Computed values

Calculations on a sheet of TiSn2Pt2Se10 (C2/m) (2 layers) with HSE06+D3(BJ) yield an ionization potential of 6.05 eV. Calculations on a slab model of the (10-10) surface of Mg3Sc3Pd2Au (thickness ≈ 12 Å, indices referred to the ordered cell, Ca substituted for the outermost Mg) with PBEsol yield a density of states within about 0.2 eV of the Fermi level of 0.900 states/eV per atom. With r2SCAN, we obtain for a neutral iron monovacancy in TaRuFeAl (F-43m, cubic) (cell size N_atoms = 32) a mean outward shift of the defect site's first shell of neighbours of -0.029 Å and a largest shift of a host atom of 0.043 Å. Calculations on PtNi6Cu (P4/mmm, tetragonal) with HSE06 yield a magnetic moment of 0.69 μB/atom. With r2SCAN, we obtain for a (311)-oriented surface of Cu3Au-type VPt3 (7.0 Å thin film) (remark: doubtful) a surface energy of 2.26 J/m2. With r2SCAN, we obtain for a cadmium-on-nickel substitution in NiTa2O6 (P4_2/mnm, tetragonal) (site fraction 1/4) a net spin moment of the cell of 6 μB and a largest spin moment on one atom of 1.697 μB. Calculations on Pd substituting for Ag in AgCuAu2Sn2 (C2/m) (1 in 6) with PBEsol yield a lattice constant a of 5.797 Å, a lattice constant b of 13.32 Å, a lattice constant c of 5.805 Å, a mean distance from the doped site to its 12 nearest neighbours of 2.855 Å and a change in volume per atom of -0.653 %. With mTASK, we obtain for HgB2C8N8 (P-3m1, trigonal) an electron effective mass of 1.40 m_e.